Simulation summary

LaRhH6 [R-3m]
functional: DFT (PBEsol)
bulk modulus: 72 GPa

HgSc4As4S [R3m, no. 160]
functional: MACE-MPA-0 (machine-learned potential)
volume: 28.9 Å³ per atom

Sc2S2O6ClF [Pm]
functional: r2SCAN meta-GGA
density: 2.623 g/cm³
mean distance to the nearest neighbour: 1.713 Å
lattice constant a: 4.894 Å
lattice constant b: 6.528 Å
lattice constant c: 6.065 Å
β of the conventional cell: 95.77 °

Ca2AuP [Fm-3m, no. 225]
functional: PET-MAD-S 1.6 (machine-learned potential)
formation energy: -1.02 eV per atom

H3SBr [R3m, no. 160], +1.5% uniaxial strain along [1-100]
functional: HSE06+D3
remark: without LO-TO splitting
highest zone-center phonon: 2249 cm⁻¹

NbWSe4 [Cm, no. 8], on the lattice of NbWTe4
functional: rVV10
remark: without LO-TO splitting
highest zone-center phonon: 254 cm⁻¹

NaAsS2 [Pm]
functional: AK13
electron effective mass: 0.37 electron masses

TaNb2Au6 [R-3m], at 6 GPa
functional: LDA (VWN)
density of states within about 0.2 eV of the Fermi level: 0.291 states/eV per atom

CdSn4S5 [I4, no. 79]
functional: HSE06 hybrid DFT
theoretical smallest direct gap: 0.512 eV

Rh2Cl2IBr3 [P1, no. 1]
functional: r2SCAN+D3(BJ)
theoretical band gap: 1.36 eV

A15 Ti3Sb
functional: WC
density of states within about 0.4 eV of the Fermi level: 1.510 states/eV per atom

Y2CN2O2 [P63/mmc]
functional: HSE06 hybrid DFT
theoretical smallest direct gap: 5.215 eV